Calculated properties

## layered perovskite Sr$_2$RuO$_4$ (I4/mmm, no. 139)
BEEF-vdW results
remark: in its own antiferromagnetic order
net moment: 0.00 μB per atom

## monoclinic Cs1 Sb1 Se2 (P2$_1$/c, no. 14)
rev-vdW-DF2 results
energy of formation: -0.73 eV per atom